Computed values

hexagonal perovskite cesium vanadium trichloride(11-20) slab, 7.2 Å film
functional: PET-OMat-S+D3(BJ) (machine-learned potential)
remark: not the ground state
γ_surf: 0.26 J/m²

Y2ScAu(100) slab (No. 44), 3.6 Å film
functional: r²SCAN
calculated E_gap: 0.00 eV

SrCaCu2P2 (No. 164), neutral Cu monovacancy, 24-atom cell
functional: r²SCAN
mean outward displacement of first-shell atoms from the defect site: 0.046 Å
largest displacement magnitude among host-lattice atoms: 0.103 Å

NbIr (P4/mmm), Y substituting for Nb, 1 in 16
functional: r²SCAN
DOS near E_F (about ±0.4 eV): 0.788 states/eV per atom

Al5P3AsSb (No. 160), O at the P position (site 2 of 3), 1 in 12
functional: r²SCAN
remark: doubtful: the cells may differ in a second way, such as a distortion that only some of them made, so their differences needn't come from the stated change
⟨d⟩ from the doped site to its 4 NNs: 2.266 Å

KLi2AcBi2 (No. 164)
functional: HSE06
formation energy from the elements: -0.83 eV atom⁻¹

GaAl5P2As4 (No. 156), neutral Ga on the Al site (site 5 of 5), 48-atom cell, from the pure elements
functional: LDA
remark: doubtful: it includes the strain energy of another functional's geometry
E_form: 0.43 eV

TaMo2Si6(100) slab (No. 12), 17.8 Å film
functional: r²SCAN
DOS near E_F (about ±0.2 eV): 0.299 states/eV per atom

Ga2Al5N7(001) slab (No. 12), 12.8 Å film
functional: r2SCAN+D3(BJ)+SOC
E_vac − E_CBM: 3.10 eV

LuBiO4 (No. 14)
functional: SevenNet-0 (machine-learned potential)
compression modulus: 92 GPa

dicopper tin trisulfide (Cu2SnS3) (No. 44), (010) surface plane, 22.8 Å film
functional: HSE06
remark: doubtful
E_vac − E_CBM: 4.73 eV

Na3Ca2BiO6 (No. 70), neutral Ca monovacancy, 24-atom cell
functional: DD-r2SCANH
calculated largest eigenvalue gap in the neighborhood of the Fermi level: 2.630 eV
calculated energy of the lowest unoccupied state relative to the highest occupied state: 1.827 eV
net spin magnetic moment per cell: 2 μ_B
maximum site-projected spin moment: 0.677 μ_B

Cu2InMnSe4 (No. 121), Ga at the In position, 1 in 4
functional: PBEsol+DMFT
largest local d moment surviving at long times in the paramagnet: 4.220 μ_B
maximum instantaneous local moment of a d shell: 4.300 μ_B

TiVMoCo(110) slab (No. 99), 6.4 Å film
functional: r²SCAN
mean nearest-neighbour (NN) spacing: 2.476 Å
height difference between the highest and lowest nuclei in the film: 4.348 Å
minimum atomic pair distance r_min: 2.351 Å

MnSb4Se7 (No. 12), neutral Sb monovacancy (7-fold site), 36-atom cell
functional: r2SCAN+rVV10
remark: not the ground state
net spin magnetic moment per cell: 12 μ_B
maximum site-projected spin moment: 4.250 μ_B

Hf2SnSSe5 (No. 156), neutral Se on the Sn site, 36-atom cell
functional: r2SCAN+D3(BJ)
mean outward displacement of first-shell atoms from the defect site: -0.022 Å
largest displacement magnitude among host-lattice atoms: 0.024 Å